Calculated properties

With DD-r²SCANH with spin-orbit coupling, we obtain for SrAu₂O₄ (I4₁/a) an excess of the least direct gap over the band gap by DD-r2SCANH of 0.00 eV.